DFT results

compound, space group, case, functional, remark, result
silicon carbide (SiC), No. 186, "four-layer Shockley stacking fault 4SSF (4,4) on (0001), 4H polytype, Zhdanov symbol read towards the Si-terminated face, fault-fault separation of 60 Å", TASK on r2SCAN geometries, not checked against measurements, calculated band gap narrowing 0.554 eV; valence band edge relative to the perfect crystal's 0.048 eV; conduction band edge relative to the perfect crystal's -0.506 eV
interstitial O atom in the vicinity of the a-HfO2/a-InGaZnO4 interface, -, "z = 1.4 Å into a-InGaZnO4 (z = 0 at interface 1), nearest bonded atoms 1 O at q = +2, 1 Ga and 3 Zn at q = -2, εF = ε_VBM of a-InGaZnO4, μ set by molecular O2", HSE06, one site in one model; includes a wider rearrangement of the stack; the defect moves or rebonds away from this site; not checked against measurements, formation energy (charge -1) 3.14 eV; formation energy (charge -2) 5.00 eV
step SiH3N(C(CH3)(NCH(CH3)2))(CH(CH3)2)(ad) → MeC(NiPr)2(ad) + SiH3(ad) at the Ni-terminated (100) face of δ-phase Ni2Si (axis convention b < a < c), -, "iPr-amd: N,N'-diisopropylacetamidinate", r2SCAN+rVV10//rev-vdW-DF2, not checked against measurements, reaction energy (each species adsorbed separately) -0.71 eV
the reaction Al(N(CH3)2)(acac)* → Al(acac)* + N(CH3)2* on Al/Rh-terminated RhAl(110), -, acac: acetylacetonate, rev-vdW-DF2, -, Al-N distance in the transition state (breaking bond) 3.09 Å; magnitude of the transition state's imaginary frequency (rigid slab) 76 cm-1; net Bader charge on the adsorbate in the transition state 0.39 e; zero-point correction to the forward barrier -0.05 eV
the gas-phase dissociation GeCl3 → GeCl2 + Cl, -, -, r2SCAN-D4//ωB97X-D3(BJ), not checked against measurements, bond dissociation energy at 0 K 2.13 eV
single Ir atom on freestanding pristine monolayer 1T-HfS2, -, -, rev-vdW-DF2 on r2SCAN+rVV10 geometries, the same calculation in r2SCAN+rVV10 missed its lab check; may not be converged, energy relative to the free atom (at the transition state for passing through) -3.28 eV
amorphous In-Ga-Zn oxide (In:Ga:Zn = 3:1:2), -, "In atom (with a share of the trapped electrons; neighbours O at 2.14, 2.18 and 2.28 Å; nearest metal Zn at 2.88 Å; 1.65 Å from the defect) at an O vacancy (charge 0; the missing O was bonded to 1 In and 3 Zn; nearest metals In at 1.7 Å, Zn at 2.0 Å, Zn at 2.3 Å, Zn at 2.5 Å and Zn at 3.4 Å)", LAK on r2SCAN geometries, "such values missed their lab check, which had only other elements; a learned potential made the glass; it may ionize in a larger cell", quadrupole coupling C_Q of ¹¹⁵In 300 MHz; field-gradient asymmetry η 0.65
Mg substituting for one Nb atom at a depth of 1.2 Å in Si-terminated NbSi2(10-12), -, -, rev-vdW-DF2, -, height of Mg above the clean surface's top atoms -0.50 Å; displacement of Mg from the lattice site 0.73 Å; distance from Mg to the nearest Si 2.76 Å; distance from Mg to the nearest Nb 3.23 Å; Bader charge of Mg 1.43 e; largest displacement of a host atom 0.63 Å